cuprite Cu2O, +3% biaxial (111) strain at constant perpendicular cell length by PBE -> avg. in-plane stress (+ = tension) 6.061 GPa
CsF6Rb2Sc in I4/m, No. 87 by r2SCAN -> effective mass of electrons 0.52 m_e
Cd3PbSeTe4Zn in C222, No. 21 by r2SCAN -> V/N 35 Å^3/atom
C2MoTa in R-3m, No. 166, under biaxial strain of +3.6% in the (10-10) plane by LDA (remark: doubtful: it includes the strain energy of another functional's geometry) -> total energy per atom referenced to zero strain 64.61 meV per atom